First-principles data

Task: estimate the r2SCAN+rVV10 result for BaWC$_{2}$ (space group P1, no. 1).
Answer: density 7.51 g/cm³, energy above competing phases 86 meV/atom, cohesive energy 6.59 eV/atom and states at Fermi level 0.16 per eV per atom

Q: What does r2SCAN+DMFT at 600 K give for MnFe$_{2}$N$_{3}$ (space group Imm2, no. 44) (double counting: following, bands: r2scan, kelvin: 600)?
A: The magnetic ions' share of the states at the poorer edge of the gap by DMFT, taken as 0 if there is no gap or a wide band sets it is 0.00 %.